DFT results

intralayer interstitial W_i in unsupported monolayer WSi2N4 by r2SCAN+rVV10 + spin-orbit coupling (remark: such values missed their lab check) => (2+/+) CTL above the VBM -0.57 eV, (2+/+) CTL below the CBM 2.80 eV, absolute (+2/+1) transition level (vacuum level = 0) -5.79 eV, (-/2-) CTL above the VBM 2.70 eV, (-/2-) CTL below the CBM -0.47 eV, absolute (-1/-2) transition level (vacuum level = 0) -2.52 eV
β-Si3N4 (P63/m), vacancy of Si next to interstitial H, net spin 0 μB at charge -1 and 1 μB at charge -2, in a metastable form at charge -1 by DD-r2SCAN (remark: a lower electronic state was found; one charge is never the lowest (negative U)) => (-/2-) CTL above the VBM 0.79 eV, (-/2-) CTL below the CBM 6.16 eV